First-principles data

At the r2SCAN+D3(BJ)-ATM+SOC level, Rh3Zn2Sb in #164 shows a V/N of 14.4 A^3/atom.